Calculated properties

Compound & Symmetry & Case & Method & Remark & Result \\
\hline
NbAl$_3$ (niobium trialuminide) & I4/mmm, no. 139 & Cu impurity, element-rich limits at μ$_i$ = μ$_i$(pure element) or where a vacancy formation energy reaches zero, other compounds neglected & RPBE on r2SCAN geometries & the same calculation in r2SCAN missed its lab check & Q (V_Al mechanism, equilibrium, Nb-rich, from the most stable site) 3.04 eV; activation energy for Al-vacancy-mediated diffusion at equilibrium under Al-rich conditions, referenced to the most stable site 3.64 eV \\
OsAl & Pm$\bar{3}$m, no. 221 & Hf impurity, element-rich limits at μ$_i$ = μ$_i$(pure element) or where a vacancy formation energy reaches zero, other compounds neglected & RPBE on r2SCAN geometries & the same calculation in r2SCAN missed its lab check & Q (V_Al mechanism, equilibrium, Os-rich, from the most stable site) 5.87 eV; activation energy for Al-vacancy-mediated diffusion at equilibrium under Al-rich conditions, referenced to the most stable site 6.86 eV \\
PtAl2 & Fm-3m & dissolved Re, rich limits set by the pure elements or spontaneous vacancies, ignoring other compounds & PBEsol on r2SCAN geometries & the same calculation in r2SCAN missed its lab check; this route is in doubt & Q (V_Al mechanism, equilibrium, Pt-rich, from the most stable site) 2.87 eV; activation energy for Al-vacancy-mediated diffusion at equilibrium under Al-rich conditions, referenced to the most stable site 6.05 eV \\